DFT (PBEsol) run on PbTe in P63/mmc, (010) surface, 7.7 Å film finished: ionization energy = 4.71 eV; vs lab value: PbTe (Fm-3m): ionisation energy = 5 eV (photoemission threshold)
r2SCAN meta-GGA run on β-CrPO4, Sn-for-P substitution (Sn_P), dopant: Sn, 25% (remark: not the ground state) finished: lattice constant a = 5.292 Å, lattice constant b = 7.974 Å, lattice constant c = 6.111 Å, mean distance from the doped site to its 4 nearest neighbours = 1.915 Å, change in volume per atom = 4.394 %
DFT (PBE) run on (110)-oriented CoNiAl2 surface in P4/mmm, d_slab = 6.1 Å finished: density of states within about 0.2 eV of the Fermi level = 0.604 states/eV per atom, spin polarisation near the Fermi level = -2.85 %, largest spin moment on one atom = 0.304 μB
PET-OMAD-S (machine-learned potential) run on Si4Sn3Ge in P-43m finished: formation energy = 0.13 eV per atom
DFT (PBEsol) run on Ti2CN in R-3m finished: density of states within about 0.2 eV of the Fermi level = 0.311 states/eV per atom, mean Fermi velocity = 6.322 10⁵ m/s
DFT (PBEsol) run on SrEuSi2Ge2 in Imm2 finished: density = 5.496 g/cm³, mean distance to the nearest neighbour = 2.625 Å, lattice constant a = 4.359 Å, lattice constant b = 4.402 Å, lattice constant c = 13.89 Å, mean distance from Ge to its 3 nearest neighbours = 2.424 Å
MACE-MPA-0+D3(BJ) (machine-learned potential) run on K2TaNbO6 in R3m finished: volume = 13.1 Å³ per atom
DFT (PBEsol) run on Fe6Co4NiPt in C2/m finished: formation energy = 0.01 eV per atom
DFT-LDA run on NiAs-type NiSb finished: density of states within about 0.2 eV of the Fermi level = 0.523 states/eV per atom, mean Fermi velocity = 5.876 10⁵ m/s
rev-vdW-DF2 run on MoP in P-6m2, (11-20) surface, 6.5 Å film finished: density of states within about 0.2 eV of the Fermi level = 0.791 states/eV per atom
DFT (PBEsol) run on (100)-oriented TaV surface in Cmmm, d_slab = 4.8 Å (remark: doubtful: it includes the strain energy of another functional's geometry) finished: surface energy = 2.61 J/m²
DFT-LDA run on BiRuO3 in R3c (remark: doubtful) finished: density of states within about 0.4 eV of the Fermi level = 0.632 states/eV per atom
WC run on NiAgAl2 in R-3m finished: elastic constant C13 = 72.56 GPa, elastic constant C33 = 268.9 GPa, elastic constant C44 = 39.84 GPa, Poisson's ratio (Hill average) = 0.333, longitudinal speed of sound in a polycrystal = 5.495 km/s, transverse speed of sound in a polycrystal = 2.751 km/s
TPSS run on Ca2N in R-3m, C-for-N substitution (C_N), dopant: C, 25% finished: density of states within about 0.4 eV of the Fermi level = 0.400 states/eV per atom
DFT (PBE) run on B2NP in P3m1 finished: hole mass (harmonic mean over directions) = 0.324 m_e, shear modulus (Hill average) = 185.2 GPa, Young's modulus (Hill average) = 431.2 GPa, elastic constant C11 = 444.0 GPa, elastic constant C12 = 94.31 GPa
DFT (PBEsol) run on InAlN2 in P3m1 finished: shear modulus (Hill average) = 75.44 GPa, Young's modulus (Hill average) = 195.9 GPa, elastic constant C11 = 262.5 GPa, elastic constant C12 = 109.6 GPa, elastic constant C13 = 96.70 GPa, elastic constant C33 = 331.7 GPa